Calculated properties

According to r2SCAN+rVV10, harmonic, Cs2KLuI6 (Fm-3m, #225) has a lowest cell-doubling phonon frequency (r2SCAN, negative if imaginary) of -24 cm-1, a largest vibrational wavenumber at the Brillouin-zone centre (r2SCAN, LO shift omitted) of 162 cm-1, a r2SCAN+rVV10 maximum phonon frequency ω_max of 176 cm-1, a wavenumber of the largest-magnitude imaginary phonon at the r2SCAN level including dispersion interactions (negative by convention, 0 if none) of -24 cm-1, a r2SCAN+vdW frequency of the lowest optical mode at Γ (imaginary modes shown as negative) of -24 cm-1 and a wavenumber of the octahedral tilting phonon from r2SCAN with van der Waals interactions (negative when imaginary) of -24.4 cm-1.